{"formula": "m-hafnium dioxide", "case": "complex of an interstitial hydrogen atom and silicon incorporated on the hafnium sublattice, charge 0, spin 1/2, about C1 symmetry, nucleus: O with 3 Hf at 2.06 to 2.16 Å, 2.85 Å from the atom with the most spin", "xc": "r2SCAN on HSE06 geometries", "remark": "this charge is never the stable one", "nuclear quadrupole coupling constant of ¹⁷O [MHz]": -0.98, "Voronoi atomic spin population ρ [electrons]": 0.025}
{"formula": "beta-gallia", "case": "zinc incorporated on the gallium sublattice, charge 0, spin 1/2, on the Ga site with 4 O at a mean 1.84 Å, about Cs symmetry, nucleus: O with 3 Ga at 1.84 to 1.92 Å, 2.78 Å from the atom with the most spin, mean of 2 alike", "xc": "r2SCAN on HSE06 geometries", "nuclear quadrupole coupling constant of ¹⁷O [MHz]": 6.62, "Voronoi atomic spin population ρ [electrons]": 0.024}
{"formula": "quartz (silicon dioxide)", "sg": "P3221, No. 154", "case": "chromium incorporated on the silicon sublattice, charge 0, spin 1, about C2 symmetry, nucleus: O with 2 Si at 1.61 Å, 4.04 Å from the atom with the most spin, mean of 2 alike", "xc": "r2SCAN on HSE06 geometries", "nuclear quadrupole coupling constant of ¹⁷O [MHz]": -5.06, "Voronoi atomic spin population ρ [electrons]": 0.001}
{"formula": "α-aluminium oxide", "sg": "R-3c, No. 167", "case": "complex of an oxygen vacancy and an oxygen vacancy, charge +1, spin 1/2, about Ci symmetry, nucleus: O with 4 Al at 1.84 to 1.98 Å, 1.84 Å from the atom with the most spin, mean of 2 alike", "xc": "r2SCAN on HSE06 geometries", "nuclear quadrupole coupling constant of ¹⁷O [MHz]": 2.02, "Voronoi atomic spin population ρ [electrons]": 0.015}
{"formula": "rutile TiO2", "sg": "P42/mnm", "case": "interstitial H next to interstitial H, charge 0, spin 1, about C1 symmetry, nucleus: O with 3 Ti at 1.87 to 2.02 Å, 2.02 Å from the atom with the most spin, mean of 2 alike", "xc": "PBEsol on HSE06 geometries", "remark": "the sign means little, as η is near 1", "nuclear quadrupole coupling constant of ¹⁷O [MHz]": 0.93}
{"formula": "IGZO (InGaZnO4)", "sg": "P2/m, No. 10", "case": "interstitial nitrogen atom, Ga and Zn ordered in rows, charge +2, spin 1/2, about Cs symmetry, nucleus: O with 1 N at 1.36 Å and 1 Ga at 1.95 Å, 1.36 Å from the atom with the most spin", "xc": "r2SCAN on HSE06 geometries", "nuclear quadrupole coupling constant of ¹⁷O [MHz]": -11.2, "Voronoi atomic spin population ρ [electrons]": 0.117}
{"formula": "HZO (HfZrO4)", "sg": "Pc, No. 7", "case": "carbon incorporated on the oxygen sublattice, polar orthorhombic phase, Hf and Zr in alternate (001) planes, charge +3, spin 1/2, on the O site with 2 Hf and 2 Zr at a mean 2.19 Å, about C1 symmetry, nucleus: O with 2 Zr at 2.12 to 2.30 Å and 2 Hf at 2.12 to 2.33 Å, 2.76 Å from the atom with the most spin", "xc": "HSE", "remark": "the sign means little, as η is near 1", "nuclear quadrupole coupling constant of ¹⁷O [MHz]": 0.75, "EFG asymmetry parameter η": 0.96}
{"formula": "zincite (zinc(II) oxide)", "case": "complex of an interstitial hydrogen atom and a zinc vacancy, charge 0, spin 1/2, about C1 symmetry, nucleus: O with 3 Zn at 1.90 to 1.91 Å, 3.46 Å from the atom with the most spin, mean of 2 alike", "xc": "r2SCAN on HSE06 geometries", "nuclear quadrupole coupling constant of ¹⁷O [MHz]": 2.71, "Voronoi atomic spin population ρ [electrons]": 0.046}
{"formula": "rutile germanium oxide", "sg": "P42/mnm, No. 136", "case": "germanium vacancy, charge -3, spin 1/2, about C1 symmetry, nucleus: O with 2 Ge at 1.77 to 1.78 Å, 2.79 Å from the atom with the most spin", "xc": "r2SCAN on HSE06 geometries", "remark": "the sign means little, as η is near 1", "nuclear quadrupole coupling constant of ¹⁷O [MHz]": -6.54}
{"formula": "periclase (magnesia)", "case": "complex of an interstitial hydrogen atom and a magnesium vacancy, charge 0, spin 1/2, about C4v symmetry, nucleus: O with 5 Mg at 2.14 to 2.23 Å, with the most spin", "xc": "r2SCAN on HSE06 geometries", "remark": "HSE06, which gave the structure, may spread the hole too far", "nuclear quadrupole coupling constant of ¹⁷O [MHz]": -11.0, "Voronoi atomic spin population ρ [electrons]": 0.600}
{"formula": "4H-silicon carbide", "case": "complex of oxygen incorporated on the carbon sublattice and oxygen incorporated on the carbon sublattice, 4H polytype, charge +1, spin 1/2, on the hexagonal site of C and the hexagonal site of C, about C1 symmetry, nucleus: O with 2 Si at 1.68 to 1.71 Å, part of the defect, 2.32 Å from the atom with the most spin", "xc": "r2SCAN on HSE06 geometries", "remark": "this charge is never the stable one; the sign means little, as η is near 1", "nuclear quadrupole coupling constant of ¹⁷O [MHz]": 4.72}